First-principles data

Cl3 F2 Pu2 in C2/m, #12 | r2SCAN+U | Pu 6d electron count per atom (filled states): 1.0 | normalized first moment of the occupied Pu 6d projected density of states about the VBM: -6.45 eV | Pu 5f electron count per atom (filled states): 5.6 | normalized first moment of the occupied Pu 5f projected density of states about the VBM: -1.33 eV | Cl 3p electron count per atom (filled states): 5.4 | normalized first moment of the occupied Cl 3p projected density of states about the VBM: -5.35 eV
Co4 Y1 Zr1 in F4̄3m, #216 | r2SCAN meta-GGA | Y 4d electron count per atom (filled states): 2.5 | occupied Y 4d band center relative to the Fermi level: -2.61 eV | Zr 4d electron count per atom (filled states): 3.1 | occupied Zr 4d band center relative to the Fermi level: -2.46 eV | Co 3d electron count per atom (filled states): 7.8 | occupied Co 3d band center relative to the Fermi level: -2.27 eV